DFT results

| formula | space group | case | theory | total magnetic moment per cell [μB] | largest local magnetic moment (spin contribution) [μB] |
|---|---|---|---|---|---|
| YCuPbS$_3$ | Pnma | Bi$_{\mathrm{Pb}}$ center, on 1 of 8 sublattice sites | SOGGA | 0.979 | 0.243 |